Simulation summary

amorphous Al2O3 with 7.2 F per nm², O atom (bonded to H and C; donating an H bond to F) of intact adsorbed acetylacetone (enol), coverage 0.90 per nm² | r2SCAN ΔSCF on r2SCAN+rVV10 geometries (remark: not checked against measurements; one small patch, and a learned potential made the glass; the surface is metastable, as it has a lower form) | core-level O 1s binding-energy shift (relative to O bonded to H and C in gaseous Hacac): 1.13 eV | initial-state part of the O 1s shift (relative to O bonded to H and C in gaseous Hacac): 1.91 eV | final-state (screening) part of the O 1s shift (relative to O bonded to H and C in gaseous Hacac): -0.78 eV
bare RuAl(110), surface Ru atom (bonded to 6 Al and 4 Ru, and to C of the adsorbate; 0.1 Å above the adsorbate-free surface's top heavy atom) beside reacted SiMe3(OMe) (split into C3H9OSi (on Al and Ru) and CH3 (on Al and Ru)), coverage 1.00 per nm² | r2SCAN+rVV10 (remark: other products may be lower) | minimum Ru–Al bond length: 2.57 Å | longest Ru-Al bond distance: 2.65 Å | minimum Ru–Ru bond length: 2.95 Å | longest Ru–Ru bond length: 3.03 Å | distance from surface Ru to the bonded C atom of the adsorbate: 2.27 Å
isolated Si⁰–Pb⁰ atom pair, best candidate found for the electronic ground state | scalar-relativistic r2SCAN | energy gap between the two lowest electronic configurations found at 0.6 Å: 0.03 eV | energy gap between the two lowest electronic configurations found at 0.7 Å: 0.88 eV | energy gap between the two lowest electronic configurations found at 1.8 Å: 0.55 eV | energy gap between the two lowest electronic configurations found at 2 Å: 0.21 eV | energy gap between the two lowest electronic configurations found at 2.2 Å: 0.43 eV
V_O–NH complex near the a-SiO2/a-InGaZnO4 interface (model 2), 5.7 Å from interface 2 on the amorphous SiO2 side | r2SCAN meta-GGA (remark: one site in one model; not checked against measurements) | EB vs. free NH radical, positive if bound, constant charge 0: 7.15 eV | energy cost of removing the bound NH as a free radical when εF lies at the valence band maximum (VBM) of amorphous InGaZnO4: 3.65 eV | energy released on attaching a gas-phase NH radical with EF midway between the VBM and CBM of amorphous InGaZnO4: 5.16 eV | binding energy relative to an isolated NH radical (positive if bound) with the Fermi level at the conduction band minimum of amorphous InGaZnO4: 6.67 eV
monoclinic (P21/c) HfO2 with Mg on 3.12% of the cation sites and compensating vacancies on 1.56% of the O sites, clamped to the polar phase's (001) plane at +2% biaxial strain, in its own lowest orientation, one quasi-random Hf31MgO63 cell | DFT (PBEsol) (remark: not checked against measurements) | average low-frequency dielectric constant at constant strain: 17.9 | strain-clamped static permittivity along the film normal, with both the long axis and the twofold axis in the plane of the film: 20.3 | ⟨ε∞⟩: 4.86 | smallest principal static relative permittivity, strain-clamped: 15.1 | middle principal static relative permittivity at fixed strain: 18.2 | ε_max^S (static, largest principal value): 20.3
Rh in Fm-3m, free-standing 1.21 nm diameter [100] nanowire, 32 atoms per repeat | r2SCAN meta-GGA (remark: this method missed its lab check on elements' work functions; magnetic here, unlike the bulk, perhaps spuriously) | Φ: 4.49 eV
interstitial C near the interface of SiO2 on 4H-SiC(1-100), 5.7 Å into the amorphous SiO2 from interface 1, bonded to 1 O + 1 Si at charge +2, bonded to 1 O + 2 Si at charge -2, Fermi level at the VBM of 4H-SiC, against graphite | HSE06 hybrid DFT (remark: one site in one model; includes a wider rearrangement of the stack; the defect moves or rebonds away from this site; not checked against measurements) | formation energy of the defect with charge q = -2: 12.01 eV
Ru(0001) at a terrace loading of 4.0 F/nm², etch step *RuOF2 + *F → RuOF3(g) (the Ru is an adatom, and takes F from the terrace), periodic surface cell, 1.01 nm² in area | rev-vdW-DF2//r2SCAN+rVV10 (remark: not checked against measurements; other bonds change too; the open-shell product is less sure) | overall energy barrier, desorption included (largest energy rise from any state to any later state): 4.55 eV
amorphous InGaZnO4 of low density (4.75 g/cm³), O atom (bonded to 1 In, 1 Ga and 1 Zn; 2.00 Å from the defect) at interstitial H (charge +1; as a hydroxyl; nearest metals In at 2.6 Å, In at 2.6 Å, Zn at 2.8 Å, In at 2.8 Å and Zn at 3.0 Å) | r2SCAN meta-GGA (remark: not checked against measurements; a learned potential made the glass; without the cell's charged background, about 0.2 eV higher per unit of positive charge; with the core hole its sign may differ) | initial-state ΔBE(O 1s) vs. the O mean in the defect-free film: -0.16 eV | defect-induced initial-state shift in the O 1s binding energy of the same atom: 0.32 eV
the aqueous cleavage of the Si-N bond of Si(NH2)F2-NHSiH3 (a cluster model of silicon nitride) by OH⁻, 3 further explicit waters, etchant at 1 mol/L, associative path | ωB97M-V/SMD//B3LYP-D4 (remark: this method missed its lab check) | reactant complex (RC) electronic energy relative to infinitely separated reactants: -45.0 kJ mol⁻¹ | electronic energy of TS1 (Si–O bond formation and H transfer) relative to the separated reactants: -26.1 kJ mol⁻¹ | Eel(INT1, adduct) − Eel(separated reactants): -130.5 kJ mol⁻¹ | ΔE_elec of the H-transfer transition state TS2 vs. separated reactants: -62.7 kJ mol⁻¹ | electronic energy of the second intermediate (adduct) relative to the isolated reactants: -71.7 kJ mol⁻¹ | Eel(TS3, Si–N breaking and H transfer) − Eel(separated reactants): -62.1 kJ mol⁻¹
isolated As⁰–Ta⁰ atom pair, lowest state found, referenced to the free atoms | scalar-relativistic LDA (remark: not checked against measurements; lacks spin-orbit coupling, which matters here) | interaction potential at an internuclear distance of 1 Å: 181.0 eV | interaction potential at an internuclear distance of 1.1 Å: 113.7 eV | interaction potential at an internuclear distance of 1.2 Å: 71.51 eV | interaction potential at an internuclear distance of 1.3 Å: 45.05 eV | interaction potential at an internuclear distance of 1.4 Å: 27.83 eV | interaction potential at an internuclear distance of 1.5 Å: 16.31 eV
vacuum-separated Hf0.5Zr0.5O2 (001) slab containing 6 cation planes and constructed from the non-centrosymmetric orthorhombic structure (space group Pca2_1), clean slab, c as the polar axis, Hf layers alternating with Zr layers, sides named by the initial, as-cut polarization | r2SCAN on r2SCAN+rVV10 geometries (remark: not checked against measurements; the film left that phase as it relaxed, and what it became depends on the search) | surface excess energy per unit area relative to the parent crystal, averaged over both sides: 1.595 J/m² | energy with respect to the bulk monoclinic (P21/c) phase: 494.1 meV per cation | vacuum level difference between the polar faces (positive minus negative): -0.06 eV
P42/nmc tetragonal ZrO2, In on 6.25% of cation sites, compensating O vacancies on 1.56% of O sites, in-plane cell vectors of the polar phase's (111) plane scaled by 0% biaxial strain, own orientation of lowest energy, one special quasi-random Zr30In2O63 cell | DFT-LDA (remark: not checked against measurements) | shortest cell edge in the pseudocubic setting: 5.040 Å | intermediate edge length of the pseudocubic cell: 5.045 Å | longest pseudocubic lattice constant: 5.130 Å
process HOBr(g) + e⁻ → BrO(g) + H⁺(g) + 2e⁻ | CCSD(T)//ωB97X-D3(BJ) (remark: not checked against measurements) | thermochemical onset at 0 K: 17.73 eV
bare Cu(111), reaction Ru(dmbd)(CO)3 → Ru(dmbd)(CO)2* + CO* (Ru(dmbd)(CO)3 = tricarbonyl(2,3-dimethylbutadiene)ruthenium) at a full inhibitor layer of pyridine (bound by pyridine → C5H4N* + ½ H2; 4.7 per nm²), 1.48 nm² cell, gas at 10 Pa | transition-state theory on r2SCAN+rVV10 (remark: not checked against measurements; from a constrained structure, not a true saddle; the final products' energy is unknown; with estimated vibrations) | log10 of the net turnover frequency in s⁻¹ at 150 °C, neglecting competing reactions: -40.3 | log10 of the net turnover frequency in s⁻¹ at 250 °C, neglecting competing reactions: -33.3 | log10 of the net turnover frequency in s⁻¹ at 350 °C, neglecting competing reactions: -28.5
α-cristobalite SiO2(101) with 4.9 single silanols per nm², Cl atom (in Cl2HMoO2; bonded to Mo; accepting an H bond from O; one of 2 alike) of the adsorbed product of the step O-MoOCl3* + H2O → O-MoOCl2(OH)* + HCl (earlier: MoOCl4 binds at O-H and loses Cl as HCl), coverage 0.61 per nm² | HSE06 ΔSCF on r2SCAN+rVV10 geometries (remark: not checked against measurements; the product may have lower forms) | Cl 2p3/2 CLS vs. Mo-bonded Cl in gas-phase MoOCl4: -1.35 eV